{"formula": "HfZrIn", "sg": "I4mm", "xc": "r2SCAN meta-GGA", "intrinsic resistivity at 300 K [uOhm cm]": 44.6}
{"formula": "hexagonal Hf4C2AsSe", "sg": "P-6m2, #187", "xc": "HSE12s+SOC", "computed band gap Eg [eV]": 0.00}
{"formula": "rhombohedral V3Mo2", "sg": "R-3m, #166", "case": "-2.25% axial strain in the [0001] direction", "xc": "DFT (PBEsol)", "lowest zone-center optical phonon frequency (negative if imaginary) [1/cm]": 211.2}
{"formula": "TaNb2Au6", "sg": "R-3m", "case": "at 8 GPa", "xc": "r2SCAN+SOC", "electronic DOS in a window of about ±0.2 eV centered on the Fermi energy [states/eV per atom]": 0.265}
{"formula": "cubic Ti6ZnSn", "sg": "Pm-3, #200", "case": "using the Ti6ZnGa cell parameters", "xc": "HSEsol", "computed band gap Eg [eV]": 0.00}
{"formula": "AgCu", "sg": "R-3m", "case": "on the lattice of PtCu", "xc": "HSE06 hybrid DFT", "computed band gap Eg [eV]": 0.00}
{"formula": "rhombohedral NbZrSnSe6", "sg": "R3, #146", "xc": "r2SCAN meta-GGA", "electronic DOS in a window of about ±0.2 eV centered on the Fermi energy [states/eV per atom]": 0.289}
{"formula": "rhombohedral Ba2SSe", "sg": "R-3m, #166", "case": "-0.8% axial strain in the [0001] direction", "xc": "DFT (PBEsol)", "strain energy [meV per atom]": 0.323, "tension-positive uniaxial stress [GPa]": -0.352}